Calculated properties

Compound, Symmetry, Case, Functional, Result
CuCeTlSe₃, "Cmcm, #63", -, r²SCAN+rVV10, volume per atom 26.0 Å³/atom
GaRh₄TiMg₂, "P4/mmm, #123", -, r²SCAN, plasma frequency 4.15 eV; Fermi velocity vF (rms) 6.23 ×10⁵ m/s; figure of merit ρ0λ 19.6 ×10⁻¹⁶ Ω m²; minimum plasma frequency 3.95 eV; plasma frequency along the direction where it is highest 4.52 eV; ρλ along the most favorable axis 17.2 ×10⁻¹⁶ Ω m²
OsHgCa₂O₆, "R3, #146", -, r²SCAN, conduction-band effective mass 4.20 m_0
ScAl2F9, P-3m1, -, r²SCAN shifted to the HSE06 gap, n∞ 1.37; ion-clamped dielectric constant 1.89; real part of the complex refractive index at 589 nm 1.38; birefringence in the long-wavelength limit 0.007; double refraction for 589 nm light 0.007; Vd 110
Zr2NbSn, P4/mmm, -, r²SCAN, "ε′(633 nm) 1.0; optical dielectric constant (imaginary part, 633 nm) 23"
SnRu₂U₂, "P4/mbm, #127", -, r²SCAN, "ε′(633 nm) 2.5; optical dielectric constant (imaginary part, 633 nm) 33"
InZnY₄, "P4/mmm, #123", -, r²SCAN, imaginary part of the interband dielectric function at 3 eV 13; imaginary part of the interband dielectric function at 5 eV 5.2
Al₂GaIrSc₃Ge₂, "Amm2, #38", 193Ir nuclear gamma resonance (NGR) spectrum, r²SCAN, iridium isomer shift referenced to metallic iridium 0.87 mm/s
MgY₆Se₈, "Fm3̄m, #225", -, r²SCAN+rVV10, volume per atom 24.8 Å³/atom
RbNdW2O8, C2/c, -, r²SCAN, bulk elastic modulus 96 GPa
Nb2OTe4Cl10, P-1, -, r²SCAN+rVV10, E_hull 0.0 meV atom⁻¹; E_coh per atom 3.59 eV/atom; density 3.81 g/cm^3; spin-orbit-corrected formation energy per atom -1.269 eV/atom
Al₅Pd₆Mn, "Cmmm, #65", -, r²SCAN, mean net atomic charge of Mn from Bader analysis 0.86 e; mean net atomic charge of Pd from Bader analysis -1.63 e; mean net atomic charge of Al from Bader analysis 1.79 e
Zn₃AuCa, "Cmcm, #63", -, r²SCAN, imaginary part of the interband dielectric function at 3 eV 4.0; imaginary part of the interband dielectric function at 5 eV 5.1
Ba3Bi2S7, C2/m, -, r²SCAN+rVV10, n-type DOS effective mass 1.4 m_0; conduction-band effective DOS at room temperature 4.3e+19 cm⁻³; ΔE to next CB 0.33 eV; effective mass of a hole (m*h) 3.2 m_0; effective hole mass for density of states calculations 7.8 m_0; effective DOS Nv (T = 300 K) 5.5e+20 cm⁻³
Cu₂AgTeSe₄, "I4̄2m, #121", -, r²SCAN+rVV10, optical reflectivity R at 450 nm 35 %; optical reflectivity R at 550 nm 44 %; optical reflectivity R at 633 nm 46 %; optical reflectivity R at 650 nm 46 %
Pt₆La₂BSb, "Cm, #8", -, r²SCAN, volume per atom 19.8 Å³/atom
PtRhNb, "Cmcm, #63", -, r²SCAN, imaginary part of the interband dielectric function at 3 eV 27; imaginary part of the interband dielectric function at 5 eV 12
AgPdCa₂, "P4/mmm, #123", -, r²SCAN, "ε′(633 nm) -12; optical dielectric constant (imaginary part, 633 nm) 7.3"
Zn₂Ru₂CaC, "P4/mmm, #123", -, r²SCAN, volume-normalised absorption cross-section of a small spherical particle in water over 400–700 nm 15 μm²/μm³; volume-normalised absorption cross-section of a small spherical particle in water over 700–1350 nm 9.4 μm²/μm³
CaCu2GaF8, C2/m, -, r²SCAN+U, magnitude of the Cu quadrupole coupling constant 48.5 MHz; frequency of the uppermost Cu NQR line 25.4 MHz; Vzz at the Ga nucleus 1.41 ×10²¹ V/m²; η of the EFG at Ga 0.20; magnitude of the Ga quadrupole coupling constant 5.83 MHz; frequency of the uppermost Ga NQR line 2.93 MHz
NpPa₂Na₃Se₆, "C2/m, #12", -, HSE06, computed minimum direct band gap 0.54 eV
NpIn₂RbCl₆, "R3, #146", -, r²SCAN+rVV10, heat of formation -1.81 eV/atom
MnBPO, "Pmc2₁, #26", -, r²SCAN, density 3.75 g/cm^3
Mg2Pd4SnBi, R-3m, -, r²SCAN, bulk elastic modulus 109 GPa